DFT results

r2SCAN meta-GGA run on Mo [Im-3m], ordered alloy with Pd on 1 of 16 Mo sites, neutral Mo15Pd cell of symmetry Pm-3m, in tension along [100], other stresses relaxed finished: distance between the Mo-Mo neighbours that the load stretches most (at 0% tensile strain) = 3.194 Å, distance between the Mo-Mo neighbours that the load stretches most (at 1% tensile strain) = 3.231 Å, distance between the Mo-Mo neighbours that the load stretches most (at 2.5% tensile strain) = 3.286 Å, distance between the Mo-Mo neighbours that the load stretches most (at 5% tensile strain) = 3.378 Å, distance between the Mo-Mo neighbours that the load stretches most (at 7.5% tensile strain) = 3.472 Å, distance between the Mo-Mo neighbours that the load stretches most (at 10% tensile strain) = 3.567 Å